Computed values

h-BN, complex of O incorporated on the N sublattice and Si incorporated on the B sublattice, lattice parameters fixed at measured values, defect charge +1, total spin 1/2, approximate point group Cs
functional: DD-PBE0 on HSE06 geometries
sum of B atomic spin populations: 0.08 electrons
sum of N atomic spin populations: 0.27 electrons
sum of O atomic spin populations: 0.07 electrons
sum of Si atomic spin populations: 0.58 electrons